AgNaSn₂Br₆ [R3], on the lattice of AgNaSn2Cl6 by PBEsol (remark: without LO-TO splitting) => maximum zone-center phonon frequency (no LO-TO splitting) 219 cm⁻¹
RbBrF₂ [R-3m], -2.25% biaxial strain in the (0001) plane by vdW-DF3-opt1 => min. optical phonon freq. at Γ (imag. as negative) 79.95 cm⁻¹
Cd₃Zn₃S₂Te₄ [P3m1], +3.38% shear strain between [1-100] and [0001] by CAM-B3LYP => theoretical bandgap 3.38 eV
Al2Ga2GeO8 [C2/m] by SevenNet-l3i5 (machine-learned potential) => ΔEf -2.24 eV/atom
Ga7P4Sb3 [R3m] by r2SCAN => min. optical phonon freq. at Γ (imag. as negative) 32.83 cm⁻¹
SrIrPdGa₂ [I-4m2] by LDA => average volume per atom 18.4 Å^3/atom
MnPt2 [Immm] by HSE12s (remark: not the ground state) => total magnetic moment per atom 1.62 μB/atom
K₂Li₄LaAcAs₄ [C2/m] by r2SCAN => average volume per atom 25.4 Å^3/atom
CsCl-type ZnMn, on the lattice of TaMn by HSE06 => density of states N(E) averaged over approximately EF ± 0.2 eV 0.301 states/eV per atom, near-EF spin polarization -29.78 %, maximum atom-resolved spin moment 4.156 μB; vs measured: unstrained Mn0.50Zn0.50 (alloy, β1, CsCl type, Pm-3m): ordered moment = 3.4 μB (for Mn, canted, total Mn moment, neutron diffraction)
ordered Sr₂.₅Ca₀.₅Ag₂Zn [C2/m], at 8 GPa by PBEsol => min. optical phonon freq. at Γ (imag. as negative) 25.55 cm⁻¹
GaAs (gallium arsenide) [Cmc2₁] by LDA => theoretical bandgap 0.42 eV; vs measured: GaAs (F-43m): band gap = 1.42 eV (300 K, bulk)
CaS₃ (calcium trisulfide) [Aea2] by PBEsol+D3 => theoretical bandgap 0.59 eV